Relaxed structures from a DFT study of these cases:
- an O vacancy with added S near the interface of amorphous HfO2 on amorphous In3GaZn2O8
- an O vacancy near the interface of amorphous HfO2 on amorphous In3GaZn2O8

They can include metastable forms and reference structures, such as a clean host or a free molecule. Learned potentials proposed many of the starting structures, and made any amorphous part.

A periodic cell (Ga10Hf40In30O159SZn20, charge +4), relaxed in HSE06:
260
Lattice="11 0 0 0 11 0 0 0 26.6804" pbc="T T T"
O 4.394 5.801 0.335
In 1.742 9.25 0.278
O 5.092 0.018 0.521
O 3.502 8.299 0.729
Ga 0.838 4.082 0.755
In 9.653 1.823 0.941
O 10.519 5.395 0.902
Zn 5.072 1.868 1.113
O 0.443 7.777 1.118
O 7.062 5.319 1.405
Zn 6.927 7.399 1.421
O 7.456 9.686 1.477
O 8.883 7.366 1.569
In 9.635 9.407 1.786
In 1.919 0.938 1.942
O 0.627 2.59 1.914
O 1.966 5.08 1.945
O 0.72 10.207 1.911
In 4.859 9.53 1.965
In 3.673 6.545 2.1
Zn 7.232 0.415 2.309
In 8.921 5.266 2.328
Zn 5.926 4.135 2.364
Ga 0.76 6.461 2.408
O 9.268 0.416 2.461
O 3.581 2.138 2.456
O 6.468 2.289 2.47
O 9.207 3.211 2.749
O 5.401 7.64 2.756
O 3.124 10.41 2.951
Zn 3.037 3.827 3.226
O 2.138 7.348 3.305
O 4.623 5.042 3.42
O 10.518 5.957 3.647
O 5.761 10.714 3.555
In 1.548 9.245 3.703
Zn 4.202 0.852 3.883
Zn 7.785 2.46 3.892
O 10.281 9.097 3.899
In 0.026 3.332 3.97
O 7.938 5.621 4.227
O 0.693 1.262 4.331
In 9.96 0.121 4.487
In 5.778 6.571 4.604
In 9.241 7.383 4.619
O 1.854 3.987 4.715
O 8.015 0.669 4.851
O 7.288 8.073 4.892
In 6.62 9.913 5.275
O 3.522 1.269 5.594
O 7.058 3.09 5.61
O 9.805 3.638 5.622
O 3.844 6.916 5.703
Ga 8.108 4.631 5.816
O 1.854 9.342 5.786
In 2.587 5.275 6.129
In 1.56 0.978 6.249
O 6.341 5.491 6.274
O 4.793 9.678 6.435
O 9.93 7.793 6.539
Ga 3.362 8.476 6.535
O 10.616 10.986 6.539
In 7.65 1.419 6.79
Zn 5.488 3.568 6.755
Zn 0.251 9.134 6.931
Ga 4.327 0.389 7.014
O 7.488 10.365 7.134
O 3.805 4.201 7.372
O 5.649 1.576 7.469
O 8.806 5.154 7.528
O 1.02 5.43 7.463
In 10.619 3.868 7.584
O 0.812 2.134 7.942
Ga 9.189 6.905 7.909
O 2.764 0.235 7.969
O 9.018 2.257 8.044
Zn 6.278 6.098 8.028
O 2.843 8.068 8.285
In 10.252 0.578 8.561
O 6.273 4.142 8.708
O 7.566 7.473 8.681
Zn 1.471 6.637 8.926
In 6.978 9.516 8.915
O 0.392 9.705 8.891
Zn 2.193 1.872 9.295
O 10.438 6.973 9.302
In 4.274 4.423 9.385
Zn 5.602 1.421 9.478
In 8.022 3.53 9.53
In 2.515 9.746 9.528
O 5.231 10.485 9.556
O 5.24 6.46 9.678
O 8.906 10.043 9.66
O 4.008 2.437 9.875
O 10.015 4.156 9.867
O 7.327 1.728 10.242
O 2.68 5.519 10.194
Ga 10.311 8.762 10.157
O 10.192 1.178 10.584
O 2.268 0.42 10.717
O 1.583 7.872 10.716
Ga 9.791 5.837 10.789
In 3.702 7.253 10.828
In 6.915 6.999 10.869
O 1.611 2.897 11.174
O 7.954 5.196 11.195
O 9.069 7.56 11.228
O 6.713 9.031 11.161
In 8.377 0.349 11.29
O 3.658 9.189 11.476
Ga 5.238 10.122 11.502
In 10.626 2.941 11.611
Zn 0.651 0.227 11.659
In 3.584 1.87 11.877
O 10.775 9.495 11.875
In 2 4.73 12.04
O 5.433 0.849 12.207
O 10.849 5.255 12.216
O 3.92 3.956 12.279
O 5.112 6.728 12.456
In 1.311 8.272 12.738
In 9.07 8.532 13.042
O 10.951 1.221 13.142
O 7.767 2.014 13.134
O 8.314 10.444 13.144
Zn 7.793 5.232 13.199
Ga 4.755 5.128 13.345
S 8.822 3.096 13.393
O 2.172 6.39 13.45
O 2.78 0.955 13.585
O 5.387 9.884 13.684
O 7.604 7.186 13.78
Zn 5.794 8.003 13.85
O 10.666 7.552 13.914
O 1.094 3.778 13.992
O 6.288 4.383 13.96
Hf 6.394 0.598 14.231
Zn 3.547 10.261 14.319
Hf 0.225 5.635 14.354
Zn 9.72 0.372 14.464
Hf 1.332 1.821 14.553
O 2.248 8.798 14.55
O 9.566 2.756 14.712
O 5.157 1.994 15.135
O 4.108 5.334 15.096
O 9.447 5.376 15.271
O 8.086 0.488 15.438
Hf 3.062 7.065 15.404
O 0.404 0.16 15.529
Zn 8.026 6.704 15.628
O 4.868 8.016 15.613
Hf 5.66 3.972 15.879
O 1.317 6.085 16.014
O 2.389 2.283 16.212
O 3.107 10.69 16.244
O 5.858 10.854 16.207
O 7.326 2.871 16.505
O 6.689 5.558 16.526
Hf 9.155 3.782 16.621
Hf 1.347 9.853 16.734
Hf 4.288 1.205 16.882
O 7.655 8.056 16.948
Hf 5.769 9.003 17.167
Hf 7.708 0.918 17.333
O 2.522 7.971 17.29
O 4.433 3.451 17.397
O 0.094 3.937 17.381
O 10.763 8.312 17.361
O 9.428 10.764 17.737
Hf 2.043 3.321 17.864
Hf 0.904 6.714 17.938
O 9.255 2.195 18.111
O 8.726 4.945 18.088
O 5.88 1.308 18.345
Hf 9.005 8.865 18.365
Hf 6.991 6.106 18.452
O 5.346 7.474 18.466
O 4.495 9.953 18.518
O 7.18 10.051 18.508
O 1.265 10.742 18.484
O 3.307 1.846 18.685
O 2.162 5.164 18.752
O 0.879 2.22 19.14
Hf 10.475 0.632 19.26
O 5.985 4.786 19.344
Hf 10.152 3.76 19.44
Hf 5.179 3.001 19.505
O 10.746 5.907 19.493
O 8.341 7.271 19.511
Hf 3.71 8.236 19.517
O 1.57 7.727 19.709
O 10.065 9.505 19.974
Hf 5.895 10.775 20.056
Hf 2.474 0.745 20.179
O 6.802 2.428 20.5
O 9.801 2.035 20.648
O 8.684 4.551 20.599
Hf 1.579 5.769 20.739
O 3.651 6.587 20.703
O 4.488 1.088 20.756
O 2.686 9.768 20.767
O 5.056 9.092 20.928
O 0.586 0.24 21.026
O 0.459 4.045 21.072
O 4.263 3.728 21.18
Hf 9.322 6.363 21.15
Hf 0.689 9.121 21.247
O 7.352 10.638 21.356
O 2.261 1.976 21.781
O 0.154 7.009 21.843
Hf 7.538 3.492 21.961
Hf 0.249 2.166 22.148
O 8.082 7.618 22.105
Hf 4.439 5.522 22.3
O 6.452 5.214 22.373
O 2.287 5.645 22.601
Hf 4.155 2.192 22.704
Hf 3.897 9.177 22.669
Hf 8.22 9.535 22.676
O 1.97 8.588 22.841
O 10.245 9.411 22.793
O 8.91 5.343 23.008
O 4.204 0.076 23.138
O 6.233 2.381 23.218
O 8.974 2.614 23.221
O 4.804 7.406 23.28
O 0.584 0.707 23.727
O 4.085 4.072 23.681
O 0.464 3.284 23.836
Hf 7.315 6.586 23.806
Hf 1.391 6.897 23.89
O 8.646 10.919 24.228
O 7.302 8.645 24.266
Hf 7.57 1.701 24.64
O 3.232 1.855 24.593
Hf 9.745 4.245 24.557
Hf 10.527 10.26 24.715
O 6.16 0.216 24.923
O 10.968 5.928 24.913
O 3.774 9.226 24.858
O 5.796 5.835 24.987
O 2.84 6.336 25.09
Hf 4.154 0.145 25.288
Hf 1.192 1.918 25.275
O 0.615 8.522 25.252
O 8.037 3.523 25.408
O 8.481 6.215 25.442
Hf 3.856 4.36 25.648
Hf 4.541 7.416 25.608
Hf 7.313 9.922 26.089
O 10.884 0.569 26.205
O 10.597 3.125 26.203
O 9.315 9.159 26.211
O 2.169 3.524 26.291
Zn 6.78 4.683 26.288
Hf 10.056 7.125 26.376
O 2.409 0.305 26.522
O 5.272 3.224 26.456
O 7.985 0.98 26.592
O 6.079 8.324 26.567

A periodic cell (Ga10Hf40In30O160Zn20), relaxed in r2SCAN:
260
Lattice="11 0 0 0 11 0 0 0 26.6804" pbc="T T T"
O 4.391 5.688 0.327
In 1.775 9.227 0.298
O 5.124 10.949 0.484
Ga 0.848 4.061 0.732
O 3.528 8.215 0.72
O 10.506 5.346 0.869
In 9.639 1.804 0.952
Zn 5.114 1.826 1.07
O 0.479 7.71 1.103
O 7.025 5.256 1.416
Zn 6.944 7.354 1.422
O 8.895 7.319 1.531
O 7.463 9.642 1.467
In 9.654 9.362 1.822
O 0.575 2.584 1.868
O 0.738 10.149 1.914
O 1.963 5.004 1.991
In 4.891 9.472 1.969
In 1.849 0.922 2.099
In 3.708 6.45 2.115
In 8.912 5.255 2.327
Zn 7.277 0.361 2.36
O 3.577 2.125 2.355
Ga 0.794 6.434 2.424
O 9.278 0.379 2.492
O 6.414 2.212 2.54
Zn 5.978 4.083 2.509
O 9.137 3.178 2.72
O 5.436 7.569 2.743
O 3.168 10.37 2.946
Zn 3.055 3.736 3.299
O 2.184 7.289 3.326
O 4.613 4.978 3.494
O 5.832 10.644 3.55
Zn 4.346 0.87 3.748
O 10.56 5.868 3.655
In 1.611 9.203 3.792
In 10.981 3.397 3.93
O 10.334 9.049 3.905
Zn 7.809 2.388 3.96
O 0.735 1.271 4.201
O 7.932 5.628 4.207
In 10.02 0.089 4.563
In 5.833 6.596 4.657
In 9.321 7.356 4.73
O 1.87 3.778 4.829
O 7.356 8.088 4.89
O 8.076 0.674 4.971
In 6.701 9.931 5.349
O 3.579 1.375 5.381
O 7.121 3.087 5.642
O 9.828 3.707 5.623
Ga 8.129 4.665 5.831
O 3.938 6.906 5.758
O 1.924 9.145 5.854
In 2.627 5.282 6.089
In 1.628 1.502 6.155
O 6.377 5.503 6.332
O 4.804 9.702 6.412
O 10.836 0.139 6.553
Zn 5.504 3.576 6.633
O 9.974 8.035 6.594
Ga 3.45 8.437 6.633
Ga 4.28 0.442 6.806
In 7.652 1.439 7.003
Zn 0.403 9.266 7.033
O 7.507 10.364 7.22
O 3.81 4.096 7.275
O 0.982 5.651 7.272
O 5.572 1.601 7.362
O 8.863 5.394 7.445
In 10.607 4.075 7.622
O 2.742 0.455 7.797
O 0.91 2.418 7.962
O 9.159 2.393 8.049
Ga 9.233 7.13 7.962
Zn 6.565 6.097 8.129
In 10.43 0.687 8.549
O 2.948 8.158 8.467
O 6.425 4.102 8.643
Zn 1.433 6.711 8.818
O 7.627 7.608 8.754
In 6.96 9.639 9.049
O 0.567 9.756 9.01
In 4.447 4.5 9.246
Zn 5.381 1.41 9.358
Zn 2.142 2.236 9.421
O 10.501 7.118 9.365
In 2.719 10.114 9.429
O 7.265 1.293 9.564
In 8.082 3.428 9.631
O 4.945 10.484 9.571
O 8.994 10.085 9.691
O 10.099 4.349 9.842
O 2.762 5.534 9.78
O 5.399 6.454 9.757
O 4.024 2.599 9.944
Ga 10.323 8.871 10.227
O 10.392 1.213 10.54
In 3.713 7.4 10.526
O 2.311 0.698 10.732
Ga 9.745 5.927 10.878
In 8.392 0.592 11.139
O 1.587 7.218 11.138
O 7.93 5.292 11.167
In 6.899 7.096 11.213
O 6.562 9.158 11.151
O 1.592 3.15 11.312
O 9.118 7.679 11.354
O 3.406 9.268 11.448
O 8.458 2.708 11.627
In 10.555 3.038 11.645
Ga 5.06 10.228 11.559
Zn 0.742 0.331 11.738
In 1.97 5.148 11.713
In 3.561 2.087 11.985
O 10.922 9.567 11.958
O 5.448 1.001 12.199
O 3.821 4.187 12.312
O 10.752 5.148 12.381
O 4.924 6.943 12.46
Zn 7.55 3.982 12.686
In 1.353 8.263 12.88
O 8.2 10.762 13.041
In 9.108 8.78 13.143
O 10.909 1.46 13.156
Ga 4.698 5.339 13.368
O 2.632 1.041 13.602
O 5.139 9.985 13.607
O 2.075 6.267 13.687
O 7.468 7.676 13.762
O 6.373 4.812 13.867
Zn 5.621 8.152 13.87
O 10.609 7.596 14.014
O 7.31 2.498 14.189
Hf 6.375 0.552 14.268
Zn 9.467 0.829 14.269
O 8.74 2.776 14.45
Hf 0.094 5.634 14.423
Zn 3.388 10.367 14.359
O 2.196 8.796 14.739
Hf 1.199 1.768 14.776
O 0.141 3.561 14.915
O 5.04 1.936 15.067
O 4.143 5.282 15.163
Zn 7.764 6.625 15.319
O 9.344 5.483 15.395
O 8.085 0.311 15.495
Hf 3.035 6.939 15.49
O 0.339 0.166 15.59
O 4.801 8.018 15.646
Hf 5.872 3.817 15.703
O 1.278 6.017 16.109
O 2.436 2.425 16.235
O 5.796 10.8 16.181
O 3.011 10.789 16.284
Hf 9.343 3.711 16.403
O 6.652 5.498 16.469
O 7.415 2.822 16.671
Hf 1.32 9.784 16.714
Hf 4.326 1.225 16.882
O 7.635 7.942 16.946
Hf 5.793 8.926 17.167
O 4.7 3.361 17.326
Hf 7.774 0.889 17.364
O 2.528 7.909 17.394
O 10.773 8.261 17.369
O 0.128 4.001 17.557
O 9.466 10.673 17.75
Hf 2.029 3.331 17.934
O 8.733 4.758 18.019
Hf 0.86 6.648 17.979
O 9.401 2.088 18.069
Hf 8.988 8.78 18.328
O 5.918 1.219 18.363
Hf 7.071 5.998 18.351
O 5.337 7.412 18.451
O 4.492 9.905 18.515
O 7.203 9.984 18.51
O 1.291 10.65 18.502
O 3.36 1.884 18.694
O 2.226 5.16 18.809
O 0.928 2.123 19.157
Hf 10.501 0.554 19.254
Hf 5.257 2.99 19.44
Hf 10.071 3.695 19.397
O 6.001 4.803 19.371
O 10.719 5.868 19.531
O 8.354 7.19 19.48
Hf 3.688 8.176 19.457
O 1.532 7.68 19.761
O 10.053 9.414 19.988
Hf 5.903 10.709 20.037
Hf 2.502 0.702 20.142
O 6.865 2.414 20.466
O 9.791 1.961 20.64
O 8.66 4.531 20.591
O 4.516 1.035 20.746
O 3.644 6.574 20.716
Hf 1.559 5.718 20.765
O 2.709 9.72 20.756
O 5.083 9.032 20.914
O 0.609 0.181 21.036
O 0.452 3.98 21.05
O 4.292 3.677 21.136
Hf 9.315 6.331 21.146
Hf 0.7 9.073 21.237
O 7.361 10.623 21.358
O 2.279 1.929 21.755
O 0.145 6.947 21.895
Hf 7.554 3.457 21.962
Hf 0.261 2.118 22.12
O 8.064 7.592 22.087
Hf 4.458 5.471 22.244
O 6.461 5.167 22.376
O 2.298 5.587 22.607
Hf 3.924 9.111 22.636
Hf 4.169 2.141 22.664
Hf 8.233 9.507 22.665
O 1.992 8.537 22.835
O 10.255 9.366 22.799
O 8.907 5.306 23.006
O 4.196 0.019 23.115
O 6.239 2.332 23.189
O 8.99 2.568 23.211
O 4.848 7.34 23.273
O 4.096 4.03 23.634
O 0.601 0.659 23.728
O 0.488 3.24 23.806
Hf 7.301 6.558 23.805
Hf 1.396 6.856 23.886
O 8.657 10.9 24.221
O 7.299 8.626 24.251
Hf 9.771 4.191 24.536
Hf 7.562 1.667 24.641
O 3.25 1.831 24.565
Hf 10.531 10.216 24.723
O 3.807 9.165 24.848
O 6.165 0.172 24.887
O 10.975 5.876 24.901
O 5.807 5.765 24.996
O 2.847 6.283 25.079
O 0.623 8.475 25.248
Hf 4.152 0.099 25.267
Hf 1.204 1.855 25.287
O 8.044 3.503 25.389
O 8.475 6.219 25.432
Hf 3.889 4.266 25.608
Hf 4.543 7.346 25.611
Hf 7.302 9.885 26.089
O 10.872 0.523 26.212
O 10.604 3.076 26.159
O 9.309 9.124 26.197
O 5.328 3.087 26.321
O 2.176 3.499 26.263
Zn 6.777 4.618 26.31
Hf 10.067 7.094 26.36
O 2.411 0.268 26.472
O 6.103 8.249 26.547
O 7.964 0.955 26.591
